Simulation summary

When a Ga atom (bonded to 4 O; 3.78 Å from the defect) at interstitial H (charge -1; as a hydroxyl; nearest metals Ga at 2.5 Å, Ga at 2.6 Å, Ga at 2.6 Å, Ga at 2.7 Å and Ga at 3.0 Å) in amorphous Ga2O3 is calculated with HSE06 on r²SCAN geometries (remark: such values missed their lab check; a learned potential made the glass; metals trap two of the electrons, and in HSE06 such forms are almost never as stable as charge +1), the C_Q(⁷¹Ga) is -10.7 MHz.

We ran LAK on r²SCAN geometries on a Ga atom (neighbours O at 1.85, 1.85, 1.85 and 1.87 Å; nearest metal Ga at 2.73 Å; 4.3 Å from the defect) at an O vacancy (charge +1; the missing O was bonded to 1 Ga and 3 Zn; nearest metals Ga at 2.0 Å, Zn at 2.2 Å, Zn at 2.3 Å, Zn at 2.7 Å and Zn at 3.3 Å) in a-Ga-Zn-O (cation ratio Ga:Zn = 1:2) (remark: not checked against measurements; a learned potential made the glass; the isotropic part lacks core polarization; this form is never the stable one in HSE06) and found that its A_iso(⁶⁹Ga) is 46.3 MHz, its ⁶⁹Ga principal HFCC (smallest in magnitude) is 45.0 MHz, its gallium-69 principal hyperfine parameter A of intermediate magnitude is 46.8 MHz and its ⁶⁹Ga hyperfine coupling Azz (largest-magnitude principal value) is 47.1 MHz.

We ran HSE06-D3(BJ)//r²SCAN+rVV10 on RuO4 adsorbed on a full inhibitor layer of HCOOH (bound by HCOOH + OH* → CHO2* + H2O; 4.1 per nm²), less one molecule per cell, on amorphous SiO2 with 4.1 OH per nm² (1.45 nm² cell) (remark: not checked against measurements; one patch of a glass that a learned potential made; the slab has a lower form) and found that its ΔE_ads for the molecularly adsorbed state (negative = stable) is -0.71 eV.

We ran PBE0-D3(BJ)//ωB97X-D3(BJ) on the gas-phase dissociative electron attachment e⁻ + SnCl2(OEt) → SnCl(OEt)⁻ + Cl (remark: not checked against measurements) and found that its thermochemical reaction threshold ΔE(0 K) is 0.79 eV.

When TiBr₄ + (CH₃)₃CNH₂ → Ti((CH₃)₃CNH)Br₃ + HBr (protonolysis, gas phase) is calculated with transition-state theory with Eckart tunneling on r²SCAN-D4//ωB97X-D3(BJ) (remark: the same calculation in ωB97M-V missed its lab check on rates), the base-10 logarithm of the limiting high-pressure rate constant k∞ in cm³ molecule⁻¹ s⁻¹ at 100 °C is -20.6, the base-10 logarithm of the limiting high-pressure rate constant k∞ in cm³ molecule⁻¹ s⁻¹ at 200 °C is -19.4, the base-10 logarithm of the limiting high-pressure rate constant k∞ in cm³ molecule⁻¹ s⁻¹ at 300 °C is -18.6 and the base-10 logarithm of the limiting high-pressure rate constant k∞ in cm³ molecule⁻¹ s⁻¹ at 400 °C is -18.0.

When a Ga atom (bonded to 4 O; 3.24 Å from the defect) at an O vacancy holding one H (charge +1; as H on metal; the missing O was bonded to 2 In, 1 Ga and 1 Zn; nearest metals Zn at 2.1 Å, Ga at 2.2 Å, In at 2.6 Å, In at 2.7 Å and Ga at 3.3 Å) in amorphous InGaZnO4 of low density (4.75 g/cm³) is calculated with HSE06 on r²SCAN geometries (remark: such values missed their lab check; a learned potential made the glass), the C_Q(⁷¹Ga) is -18.7 MHz.

When trilayer WS₂–MoS₂–WS₂ stacked AbA–BcB–CaC from the bottom up (stacking listed bottom to top, anions in uppercase, layers strained to a common in-plane lattice constant) is calculated with LDA (remark: not checked against measurements), the valence band edge Ev relative to the vacuum above the top surface is -5.480 eV and the conduction band edge Ec relative to the vacuum level on the upper side is -4.455 eV.

We ran harmonic transition-state theory on optB88-vdW//rev-vdW-DF2 on decomposition of adsorbed P(CH₃)₂ to adsorbed PCH₃ and adsorbed CH₃ on Al-terminated θ-CuAl₂(001) (remark: the same calculation in rev-vdW-DF2 missed its lab check on barriers) and found that its decadic logarithm of the forward rate coefficient in s⁻¹ at 200 °C is -0.7, its decadic logarithm of the forward rate coefficient in s⁻¹ at 300 °C is 1.8, its decadic logarithm of the forward rate coefficient in s⁻¹ at 400 °C is 3.6 and its log10 of the site-normalized backward rate constant in s⁻¹ at unit coverages, 300 °C is -3.9.

When Mg incorporated on the Si sublattice (MgSi) in 4H-silicon carbide (k configuration on the Si sublattice, M(q = 0) = 2 μ_B, M(q = -1) = 1 μ_B) is calculated with r²SCAN (remark: this method missed its lab check), the acceptor ionization energy (0/−) is 0.44 eV and the (0/−) thermodynamic transition level below the conduction band edge is 2.17 eV.

We ran r²SCAN on O-for-N substitution in the TiN(001)/a-HfO₂/TiN(001) stack (excess O: 5.2 nm⁻²) (within the electrode, d = 4.3 Å from interface 1, site with 6 Ti bonds, 8.6×10¹³ cm^-2) (remark: one site in one model; not checked against measurements) and found that its defect formation energy, EF set by the metal electrode, μ from the total energies of the O₂ and N₂ molecules is -1.61 eV.

We ran r²SCAN+rVV10 on the reaction Ru(EtCp)2 → C14H17Ru* + H* (by C-H scission; Ru(EtCp)2 = bis(ethylcyclopentadienyl)ruthenium) at a full inhibitor layer of 1,2,4-triazole (bound by triazole → C2H3N3*; 3.8 per nm²), less one molecule per cell, on Ru(0001) (clean surface) (1.57 nm² supercell) and found that its net Bader charge of the reacting C atom at the TS is -0.28 e and its net Bader charge of the reacting H atom at the TS is 0.01 e.

When ferroelectric orthorhombic (Pca2_1) Hf₀.₅Zr₀.₅O₂(001) sandwiched between CoAl(110) electrodes under short-circuit conditions (8-cation-plane slab with ordered cations, CoAl in the CsCl structure epitaxially strained to the slab, atomically abrupt contacts, no domain walls, zero of polarization at cubic fluorite) is calculated with spin-polarized r²SCAN+rVV10 on geometries relaxed without spin (remark: the same calculation in HSE06 missed its lab check; the electrode is strained by up to 6.9%; sensitive to spin), the electron Schottky barrier height with polarization pointing away from the interface is 1.40 eV, the Φn (P pointing toward the interface) is 2.35 eV, the hole barrier Φh at the interface with negative bound polarization charge is 3.23 eV and the hole Schottky barrier height with polarization pointing toward the interface is 2.28 eV.

When a zinc–oxygen divacancy (VZn–VO) in zinc oxide (charge +2, spin 1, about Cs symmetry, nucleus: Zn with 4 O at 1.94 to 2.01 Å, 2.01 Å from the atom with the most spin, mean of 2 alike, the lower in isotropic coupling's size of 2 such) is calculated with DD-PBE0 on HSE06 geometries (remark: the isotropic part lacks core polarization), the ⁶⁷Zn isotropic hyperfine interaction A_iso is -9.42 MHz and the ⁶⁷Zn anisotropic hyperfine constant b (A∥ = a + 2b) is -0.97 MHz.

When 3C-SiC (F-43m) with Sb on 3.7% of the C sites (1.8×10²¹ cm⁻³) (periodic array of neutral dopants, at the undoped r2SCAN lattice, no spin-orbit coupling) is calculated with TASK on r²SCAN geometries (remark: not checked against measurements), the Fermi energy measured from the bottom of the conduction band for rigid filling of the undoped host bands with as many electrons is 0.761 eV and the rigid-band DOS at EF of the host at the same n-type carrier concentration is 4e+21 per eV per cm³.

When the gas-phase dissociative electron attachment e⁻ + ZrCl3(OMe) → ZrCl3 + OCH3⁻ is calculated with r²SCAN-D4//ωB97X-D3(BJ) (remark: not checked against measurements), the thermochemical reaction threshold ΔE(0 K) is 3.44 eV.

When an interstitial O₂ molecule in 2:1:1 amorphous In-Ga-Zn oxide (ratio In:Ga:Zn) (cavity-adjacent position occupied in the 0 charge state by spin-triplet O₂, with a 2.49 Å Zn–O bond and the second O uncoordinated by metal) is calculated with HISS (remark: a learned potential made the glass; not checked against measurements, and a related check on crystals missed; one site in one model), the (0/−) thermodynamic transition level below the conduction band edge is 0.84 eV.

We ran PBEsol ΔSCF on HSE06 geometries on a Zn atom (bonded to 4 O at 1.89 to 2.01 Å; 6.5 Å into the amorphous In3GaZn2O8 from the interface) in a stack of non-crystalline Al₂O₃ layer over a non-crystalline In₃GaZn₂O₈ underlayer (remark: atoms' shifts narrowly missed their lab check; one small model of the interface) and found that its Zn 2p binding energy shift relative to the average inside the amorphous In₃GaZn₂O₈ is -0.23 eV, its initial-state contribution to the Zn 2p core-level shift relative to the mean line inside the amorphous In₃GaZn₂O₈ is -0.28 eV and its final-state (relaxation) component of the Zn 2p chemical shift referenced to the mean peak position inside the amorphous In₃GaZn₂O₈ is 0.05 eV.

We ran r²SCAN on r²SCAN+rVV10 geometries on the reaction Si-C + NH3 → Si-NH2 + H-C of one molecule with one Si-C bond in amorphous silicon oxycarbide with 9% C and no H (modelled as Si42C10O64) (at one 1.89 Å bond picked as typical, with the attacked Si bonded to 3 O and 1 C, and the leaving C to 4 Si at angles of 107°, 114° and 117° to the bond) (remark: barely checked against measurements; the glass is a bond-switching model; probably about 0.2 eV too low, to judge by coupled cluster on molecules) and found that its ETS (vs. free gas + empty glass) is 3.13 eV.

When solid Ti(C5H4SiMe3)(C7H7) (C5H4SiMe3 has SMILES C[Si](C)(C)c1cc[cH-]c1, C7H7 has SMILES C1=CC=C[CH-]C=C1) (molecular crystal, space group P21/c, 4 formula units per primitive cell, hypothetical packing copied from the Zr analogue) is calculated with r²SCAN+rVV10//rev-vdW-DF2 (remark: the same calculation in rev-vdW-DF2 missed its lab check on differences between like compounds; melting and decomposition are ignored), the log10(p_vap/Pa) at 25 °C is -2.6, the log10(p_vap/Pa) at 75 °C is 0.1, the log10(p_vap/Pa) at 125 °C is 2.1, the log10(p_vap/Pa) at 175 °C is 3.7 and the temperature at which the vapour pressure of the solid reaches 1 Torr is 398 K.

When polar orthorhombic ZrO₂ with both Sn substitution (6.25% of cation sites) and uncompensated O-site vacancies (1.56% of O sites) (0 GPa, Zr₃₀Sn₂O₆₃ quasirandom supercell, single configuration) is calculated with GGA-PBEsol (remark: not checked against measurements), the VRH bulk modulus is 187 GPa and the shear modulus G (VRH) is 95 GPa.

We ran r²SCAN on germanium (No. 227) (shear plane (111), shear direction [1̄1̄2], remaining stresses zero) and found that its deformation energy (21% strain in shear) is 152.2 meV atom⁻¹.

When the aqueous cleavage of the Si-H bond of Si(SiH3)3-H (a cluster model of silicon) by water (3 further explicit waters, in pure water, associative path) is calculated with r²SCAN-D4/SMD//B3LYP-D4 (remark: this method missed its lab check), the complexation free energy at 25 °C (reactant complex minus separated reactants) is 22.1 kJ mol⁻¹, the G(adduct intermediate) − G(separated reactants) at 25 °C is 112.0 kJ mol⁻¹, the ΔG‡ of TS2 measured from the separated reactants at 25 °C (Si–H scission and 2 H transfers) is 123.5 kJ mol⁻¹ and the Gibbs free energy change from the separated reactants to the product complex at 25 °C is -23.1 kJ mol⁻¹.

We ran ωB97X-D3(BJ) on gaseous SiH3O⁻ (singlet, anion of: siloxy radical) and found that its zero-point vibrational energy (ZPVE) is 0.710 eV, its ω_min (harmonic) is 732 cm-1 and its highest ν_harm is 2036 cm-1.

We ran LAK on r²SCAN geometries on an O atom (bonded to 3 Ga; 2.81 Å from the defect) (the lower in coupling of 2 such) at interstitial H (charge +1; as a hydroxyl; nearest metals Ga at 2.5 Å, Ga at 2.5 Å, Ga at 2.7 Å, Ga at 2.8 Å and Ga at 3.1 Å) in a-In-Ga-O (cation ratio In:Ga = 1:5) (remark: such values missed their lab check; a learned potential made the glass) and found that its C_Q(¹⁷O) is 5.48 MHz.

We ran r²SCAN on m-phase ZrO₂ (P21/c), Nb dopant at 12.5% of cation sites, compensating cation vacancies at 3.12% of cation sites (0 GPa, Zr₂₇Nb₄O₆₄ quasirandom supercell, single configuration) (remark: not checked against measurements) and found that its mean optical dielectric constant is 4.98.

When interstitially incorporated Cu in amorphous La₂O₃ (defect charge +2, EF at mid-gap, mean over cells (lowest-energy site in each)) is calculated with r²SCAN+rVV10 on r²SCAN geometries (remark: not checked against measurements; a learned potential made the glass; the glass settled further in some cells), the insertion energy relative to bulk Cu is 1.38 eV and the solution energy relative to a free copper atom is -2.75 eV.

When R-stacked bilayer MoSe₂ sliding from the AbA BcB to the AbA CaC configuration (P = 4 GPa along the layer normal, ABC notation starting at the bottom, uppercase for anion sites) is calculated with LDA (remark: the same calculation in r2SCAN+rVV10 missed its lab check), the domain wall (DW) width (shear type, Frenkel-Kontorova estimate) is 2.22 nm.

When the transition state of the gas-phase reaction Hf(CH3O)3Cp + SiH3NHSiH3 → Hf(N(SiH3)2)(CH3O)3 + CpH (singlet path; second reactant: a molecular model of an imide bridge; surface modeled: silicon nitride) is calculated with ωB97X-D3(BJ), the magnitude of ν_imag is 1227 cm-1, the bond length d_Hf–Si of the additional bond between the two reacting species is 3.04 angstrom, the order of the additional hafnium-silicon bond between the two reacting species from Mayer analysis is 0.13 and the net Hirshfeld charge on the first reactant moiety is 0.06 e.

We ran binary-encounter-Bethe (BEB) theory on Hartree-Fock orbitals with an ωB97M-V threshold on gaseous Ga(iPr) (name: isopropylgallium) (remark: not checked against measurements) and found that its total electron ionization cross section at 50 eV is 11.5 Å², its total electron ionization cross section at 70 eV is 12.0 Å², its total electron ionization cross section at 100 eV is 11.5 Å², its total electron ionization cross section at 200 eV is 9.06 Å², its total electron ionization cross section at 500 eV is 5.41 Å² and its total electron ionization cross section at 1000 eV is 3.35 Å².

When the AlH₂(CF3COCHCOCF3) adsorbate on the (111) facet of Cu (hfac: hexafluoroacetylacetonate) is calculated with detailed balance with unit sticking on r²SCAN+rVV10//rev-vdW-DF2 (remark: the same calculation in rev-vdW-DF2 missed its lab check on binding energies; a bond is so stretched that an adsorbate may be little more than its pieces), the lg(k_des/s⁻¹) at T = 200 °C is -2.0, the lg(k_des/s⁻¹) at T = 300 °C is 1.4 and the lg(k_des/s⁻¹) at T = 400 °C is 3.9.

We ran scalar-relativistic r²SCAN on a free pair of neutral cobalt and lead atoms (zero of energy at infinitely separated atoms, lowest electronic state obtained) (remark: not checked against measurements) and found that its pair interaction energy at an interatomic distance of 0.8 Å is 481.3 eV and its pair interaction energy at an interatomic distance of 0.9 Å is 297.5 eV.

When the reaction GaH(g) + H* → GaH2* (insertion in a surface bond) at a surface Al atom on H-covered (0001) surface of AlN (H coverage of 3/4 monolayer, surface supercell of 1.00 nm²) is calculated with RPBE//r²SCAN+rVV10 (remark: not checked against measurements), the reactant adsorption energy (negative if bound) is -2.11 eV and the energy of reaction, from isolated reactants to product is -2.10 eV.